Simulation summary

r²SCAN predicts that an In atom (bonded to 6 O; 3.50 Å from the defect) at an O vacancy (charge 0; the missing O was bonded to 2 In and 2 Zn; nearest metals In at 1.7 Å, Zn at 1.8 Å, In at 2.4 Å, Ga at 3.0 Å and Zn at 3.5 Å) in amorphous InGaZnO4 (remark: such values missed their lab check, which had only other elements; a learned potential made the glass; includes a lasting rearrangement of the glass) has a ¹¹⁵In quadrupolar coupling constant C_Q of 266 MHz and an asymmetry parameter η of the electric field gradient tensor of 0.77.